DFT results

| formula | space group | case | functional | result |
|---|---|---|---|---|
| cubic ordered Cd0.75Hg0.25S | Pm-3m, no. 221 | - | DFT-HSE06 | theoretical band gap 0.0 eV |
| In3GaSe3S | Cm | - | v2-sregTM | hole mass (harmonic mean over directions) 0.314 m_e |
| Ga7AlS8 | P3m1 | -1% biaxial strain in the (0001) plane | TASK | theoretical band gap 2.4 eV |
| KYIn2Cl6 | R3 | R3 order with 100% unlike pairs | DFT (LDA) | theoretical band gap 3.6 eV |